Computed values

am-InGaZnO4, Ga atom (bonded to 4 O; 3.59 Å from the defect) at an O vacancy holding one H (charge +1; as H on metal; the missing O was bonded to 3 In and 1 Ga; nearest metals In at 2.2 Å, Ga at 2.3 Å, In at 2.3 Å, In at 2.7 Å and Ga at 3.6 Å)
functional: DFT-r2SCAN
remark: not checked against measurements; a learned potential made the glass; without the cell's charged background, about 0.2 eV higher per unit of positive charge; with the core hole its sign may differ
initial-state Ga 1s binding-energy shift (relative to its element's mean in the defect-free film): 0.28 eV
initial-state Ga 1s binding-energy shift (relative to the same atom without the defect): -0.06 eV